{"formula": "2H delafossite AgAlO2", "case": "O-site C", "xc": "r2SCAN with HSE06 band edges", "emission bandwidth at 300 K for electron capture by a center of charge +1 [eV]": 0.33}
{"formula": "BaZnSnS4", "sg": "#43", "case": "antisite Zn on the Sn sublattice, at (0.07, 0.38, 0.29) on the 16b Wyckoff position", "xc": "r2SCAN+rVV10 with HSE06 band edges", "remark": "further charges may be stable", "emission bandwidth at 300 K for electron capture by a center of charge -1 [eV]": 0.47}
{"formula": "β-Si3N4", "sg": "P63/m", "case": "Ce on Si's site", "xc": "DD-RSH-CAM", "emission FWHM at 300 K for hole capture in charge state -1 [eV]": 0.72}
{"formula": "AlTaO4", "sg": "#12", "case": "Al vacancy", "xc": "r2SCAN with HSE06 band edges", "remark": "further charges may be stable", "emission bandwidth at 300 K for electron capture by a center of charge -2 [eV]": 0.75}
{"formula": "Sr2V2O7", "sg": "#12", "case": "vanadium-site Si", "xc": "r2SCAN with HSE06 band edges", "remark": "further charges may be stable", "emission bandwidth at 300 K for electron capture by a center of charge 0 [eV]": 0.61}
{"formula": "ordered MgBr0.5Cl1.5", "sg": "#166", "case": "Mg-site Al, crystallographic site 9e, x/a = 0.5, y/b = 0, z/c = 0", "xc": "r2SCAN+rVV10 with HSE06 band edges", "emission FWHM at 300 K for hole capture in charge state 0 [eV]": 0.65}
{"formula": "Y3ScO6", "sg": "#36", "case": "Sc-site Zr", "xc": "r2SCAN with HSE06 band edges", "emission FWHM at 300 K for hole capture in charge state 0 [eV]": 0.67}
{"formula": "Al2Mo3O12", "sg": "Pbcn", "case": "F on O's site, site 8d at 0.24 0.18 0.49", "xc": "r2SCAN with HSE06 band edges", "emission FWHM at 300 K for hole capture in charge state 0 [eV]": 0.79}
{"formula": "β-Ge3N4", "sg": "#176", "case": "Ge-site Cr", "xc": "r2SCAN with HSE06 band edges", "emission bandwidth at 300 K for electron capture by a center of charge +1 [eV]": 0.55}
{"formula": "Sr3MoO6", "sg": "#14", "case": "O-site F, crystallographic site 4e, x/a = 0.4, y/b = 0.24, z/c = 0.06", "xc": "r2SCAN with HSE06 band edges", "remark": "further charges may be stable", "emission FWHM at 300 K for hole capture in charge state 0 [eV]": 0.66}
{"formula": "Ba3MgTa2O9", "sg": "#164", "case": "O vacancy, 6i Wyckoff site with reduced coordinates (0.17, 0.83, 0.68)", "xc": "r2SCAN with HSE06 band edges", "remark": "further charges may be stable", "emission FWHM at 300 K for hole capture in charge state +1 [eV]": 0.67}
{"formula": "SrZrO3", "sg": "#62", "case": "interstitial O", "xc": "r2SCAN with HSE06 band edges", "emission bandwidth at 300 K for electron capture by a center of charge -1 [eV]": 0.88}
{"formula": "titanite-type CaGe2O5", "sg": "#15", "case": "Ca vacancy", "xc": "r2SCAN with HSE06 band edges", "emission bandwidth at 300 K for electron capture by a center of charge -1 [eV]": 0.72}
{"formula": "HgGa4P4Se", "sg": "#160", "case": "Ga-site Ni, Wyck. 3a, frac. coords. 0 0 0.59", "xc": "r2SCAN with HSE06 band edges", "emission FWHM at 300 K for hole capture in charge state -2 [eV]": 0.25}
{"formula": "CrVO4-type InPO4", "sg": "#63", "case": "O-site Cl, 8f site at (0, 0.25, 0.06)", "xc": "r2SCAN with HSE06 band edges", "emission FWHM at 300 K for hole capture in charge state 0 [eV]": 0.78}
{"formula": "Cu2SiSeS2", "sg": "#44", "case": "Se-site F", "xc": "r2SCAN with HSE06 band edges", "emission FWHM at 300 K for hole capture in charge state 0 [eV]": 0.23}
{"formula": "sinoite (Si2ON2)", "case": "antisite Si on the N sublattice", "xc": "DFT-HSE06", "remark": "further charges may be stable", "emission bandwidth at 300 K for electron capture by a center of charge 0 [eV]": 0.68}
{"formula": "Zn3Mo2O9", "sg": "#11", "case": "interstitial O", "xc": "r2SCAN with HSE06 band edges", "emission FWHM at 300 K for hole capture in charge state -2 [eV]": 0.59}
{"formula": "Tm6UO12", "sg": "#148", "case": "O-site N, 18f site at (0.03, 0.2, 0.89)", "xc": "r2SCAN with HSE06 band edges", "remark": "further charges may be stable", "emission bandwidth at 300 K for electron capture by a center of charge 0 [eV]": 0.58}
{"formula": "orthorhombic La2TiO5", "case": "Ti-site Nb", "xc": "r2SCAN with HSE06 band edges", "emission FWHM at 300 K for hole capture in charge state 0 [eV]": 0.65}
{"formula": "Nd(SO4)(OH)", "sg": "P21/c", "case": "N on O's site, site 4e at 0.2 0.07 0.95", "xc": "r2SCAN with HSE06 band edges", "emission bandwidth at 300 K for electron capture by a center of charge 0 [eV]": 0.84}
{"formula": "C", "sg": "#227", "case": "substitutional Ir impurity", "xc": "r2SCAN with HSE06 band edges", "emission FWHM at 300 K for hole capture in charge state 0 [eV]": 0.40}
{"formula": "Rb2Cu2TiS4", "sg": "#132", "case": "Cu-site Er", "xc": "r2SCAN with HSE06 band edges", "remark": "further charges may be stable", "emission FWHM at 300 K for hole capture in charge state 0 [eV]": 0.28}
{"formula": "SrMoO4", "sg": "#14", "case": "O-site Cl, crystallographic site 4e, x/a = 0.34, y/b = 0.6, z/c = 0.01", "xc": "r2SCAN with HSE06 band edges", "remark": "further charges may be stable", "emission FWHM at 300 K for hole capture in charge state 0 [eV]": 0.68}
{"formula": "TiSn7O16", "sg": "#71", "case": "Sn-site Nd, 4i Wyckoff site with reduced coordinates (0, 0, 0.25)", "xc": "r2SCAN with HSE06 band edges", "remark": "further charges may be stable", "emission bandwidth at 300 K for electron capture by a center of charge 0 [eV]": 0.61}
{"formula": "wurtzite GaN", "sg": "P63mc", "case": "Ga vacancy", "xc": "r2SCAN with HSE06 band edges", "emission bandwidth at 300 K for electron capture by a center of charge 0 [eV]": 0.37}
{"formula": "ordered Mg0.75Hg0.25S", "sg": "#31", "case": "Mg-site Co, Wyck. 2a, frac. coords. 0 0.17 0", "xc": "r2SCAN with HSE06 band edges", "emission bandwidth at 300 K for electron capture by a center of charge +1 [eV]": 0.35}
{"formula": "HfI4", "sg": "#15", "case": "Hf-site Zr", "xc": "r2SCAN+rVV10 with HSE06 band edges", "emission FWHM at 300 K for hole capture in charge state -1 [eV]": 0.33}
{"formula": "La4Si2O7Se3", "sg": "#141", "case": "La-site Mg, 16h site at (0, 0.01, 0.33)", "xc": "r2SCAN with HSE06 band edges", "emission bandwidth at 300 K for electron capture by a center of charge 0 [eV]": 0.45}
{"formula": "ZrS2", "sg": "#186", "case": "Zr-site Nb", "xc": "r2SCAN+rVV10 with HSE06 band edges", "emission FWHM at 300 K for hole capture in charge state 0 [eV]": 0.32}
{"formula": "MgTi2O2(PO4)2", "sg": "#14", "case": "Ti-site Al", "xc": "r2SCAN with HSE06 band edges", "emission bandwidth at 300 K for electron capture by a center of charge 0 [eV]": 0.84}
{"formula": "monoclinic HfO2", "sg": "P21/c", "case": "interstitial Mn", "xc": "DFT-HSE06", "emission bandwidth at 300 K for electron capture by a center of charge +3 [eV]": 0.66}